- decomposition of adsorbed Al(CH₂CHCH₂)I to adsorbed AlI and adsorbed CH₂CHCH₂ on Al/Rh-terminated RhAl(110): harmonic transition-state theory on optB88-vdW//rev-vdW-DF2 (remark: the same calculation in rev-vdW-DF2 missed its lab check on barriers) base-10 logarithm of the forward reaction rate constant in s⁻¹ at 200 °C 9.3, base-10 logarithm of the forward reaction rate constant in s⁻¹ at 300 °C 9.9, base-10 logarithm of the forward reaction rate constant in s⁻¹ at 400 °C 10.3, log10 of the backward rate constant in site⁻¹ s⁻¹ at 300 °C and unit coverages 7.6
- the reaction SiHOH* → SiOH* + H* on Si-terminated Mo5Si3(110): harmonic transition-state theory on r2SCAN+rVV10//rev-vdW-DF2 (remark: the same calculation in rev-vdW-DF2 missed its lab check on barriers; the barrier may be too low, as DFT didn't follow the whole path) base-10 logarithm of the forward reaction rate constant in s⁻¹ at 200 °C 9.1, base-10 logarithm of the forward reaction rate constant in s⁻¹ at 300 °C 9.7, base-10 logarithm of the forward reaction rate constant in s⁻¹ at 400 °C 10.2, log10 of the backward rate constant in site⁻¹ s⁻¹ at 300 °C and unit coverages 6.6